DFT results

Within r2SCAN on HSE06 geometries, a La-for-Hf substitution neighboring a Zr-for-Hf substitution in monoclinic hafnia (P21/c, no. 14) (charge 0, spin 1/2, about C1 symmetry, nucleus: Hf with 7 O at 2.03 to 2.22 Å, 3.12 Å from the atom with the most spin) is found to have a spin density integrated over the atom's Voronoi cell of -0.004 electrons.

The band of the antisymmetric deformation of CH3 bonded to C (mixed with the scissor of CH2 bonded to C and N; 4 modes per cell) at the reacting site after the step O-H* + SiMe3(NEt2) → O-SiMe2(NEt2)* + CH4 on α-cristobalite SiO2(101) with 4.9 single silanols per nm² (1.6 nm² cell) was studied in PBEsol (remark: not checked against measurements; the product may have lower forms; rough, from few k-points), where its total in-plane IR intensity per cell (both components added) equals 21 km/mol.

Within DD-PBE0 on HSE06 geometries, a F-for-O substitution neighboring a N-for-O substitution in theta-aluminum oxide (C2/m, no. 12) (charge +1, spin 1/2, on the O site with 3 Al at a mean 1.83 Å and the O site with 3 Al at a mean 1.79 Å, about C1 symmetry, nucleus: F with 2 Al at 1.80 to 2.09 Å, part of the defect, 2.79 Å from the atom with the most spin) is found to have an a_iso(¹⁹F) of 6.97 MHz, an axial component b of the fluorine-19 hyperfine interaction (A∥ = a_iso + 2b) of 7.57 MHz and a spin density integrated over the atom's Voronoi cell of 0.003 electrons.

Within harmonic transition-state theory on rev-vdW-DF2, the reaction Al(CH3)2ClF* + RuF4* → Ru(CH3)F4* + Al(CH3)ClF* on Al/Ru-terminated RuAl(110) (remark: this method missed its lab check on barriers; an adsorbate has partly split; only an estimate, as no saddle converged; further bonds break past the saddle) is found to have a log10 of the forward rate coefficient in s⁻¹ per surface site at 200 °C, for unit coverages of the reactants of 1.9, a log10 of the forward rate coefficient in s⁻¹ per surface site at 300 °C, for unit coverages of the reactants of 4.0 and a log10 of the forward rate coefficient in s⁻¹ per surface site at 400 °C, for unit coverages of the reactants of 5.4.